First-principles data

ThSi2-type barium digermanide
functional: RPBE
density of states within about 0.4 eV of the Fermi level: 0.376 states/eV per atom

TiAlSi (Pm)
functional: PBE
density of states within about 0.4 eV of the Fermi level: 0.486 states/eV per atom

TiSeS (P-3m1)
functional: optB88-vdW
density of states within about 0.4 eV of the Fermi level: 0.271 states/eV per atom

LaY2BiSe4 (P4/mmm, tetragonal)
functional: LDA (VWN)
density of states within about 0.4 eV of the Fermi level: 0.512 states/eV per atom

InGaSe2 (P4/mmm), Sb substituting for Se (next to 2 Ga and 4 In), 1 in 16
functional: r2SCAN
density of states within about 0.4 eV of the Fermi level: 0.344 states/eV per atom

Be8Cu2MgCd (P-4m2, tetragonal), Ni_{Cu} defect, sublattice concentration 1/8
functional: r2SCAN
density of states within about 0.4 eV of the Fermi level: 0.147 states/eV per atom

HfSTe (P3m1, trigonal)
functional: r2SCAN+D3(BJ)
density of states within about 0.4 eV of the Fermi level: 0.114 states/eV per atom

Mg6Zn2BN (P4/mmm), neutral antisite B on the Zn sublattice, 40-atom cell
functional: BLYP
density of states within about 0.4 eV of the Fermi level: 0.337 states/eV per atom